{"formula": "rhombohedral Ga2InB2Sb5", "sg": "R3m", "xc": "r²SCAN+SOC", "DOS within ~0.2 eV of E_F [states/eV per atom]": 0.073}
{"formula": "trigonal GeSi2C2Sn", "sg": "P3m1", "xc": "HSE12s", "DOS within ~0.2 eV of E_F [states/eV per atom]": 0.097}